First-principles data

1. InGaO₃ in Cm: PBE formation enthalpy -1.61 eV per atom
2. W2C in P-31m, S substituting for C (site 2 of 2), 1 in 9: PBEsol density of states within about 0.4 eV of the Fermi energy 0.580 states/eV per atom
3. KAgIn₂Se₄ in I-4: PW91 formation enthalpy -0.62 eV per atom
4. NaNbO3 in R3c, Ti substituting for Nb, 1 in 8: PBE (remark: doubtful) total spin moment per cell 0.000 μ_B, highest spin magnetic moment among all atomic sites 0.000 μ_B
5. CaBaS₂ in R-3m, (11-20) surface, t_film = 4.2 Å: HSE06@PBE calculated energy band gap 3.62 eV
6. KTiS₂ in R-3m, (11-20) surface, t_film = 5.5 Å: PBE E_vac − E_VBM 3.10 eV
7. lithium tetraselenophosphate in I-42m: PBE (remark: without LO-TO splitting) maximum zone-center phonon frequency (no LO-TO splitting) 418 1/cm
8. nickel monosulfide in Fm-3m, (001) surface, t_film = 9.3 Å: PBEsol density of states within about 0.2 eV of the Fermi energy 0.882 states/eV per atom
9. Ga₅PN₂As₂ in Cm: PBE cell volume per atom 18.2 Å³ per atom
10. In₂AlPSb₂ in P3m1: LDA density of states within about 0.2 eV of the Fermi energy 0.066 states/eV per atom
11. Ga₂SeS in P-6m2, neutral Se-on-Ga antisite defect (next to 1 Ga and 3 S), supercell size: 32 atoms, reference: pure elements: LDA (remark: doubtful: it includes the strain energy of another functional's geometry) E_form 2.62 eV
12. Pb₄Ti₂Sb₂O₁₃ in Imm2, neutral O vacancy defect (site 5 of 7), supercell size: 42 atoms, reference: pure elements: SevenNet-0 (machine-learned potential) E_form 3.03 eV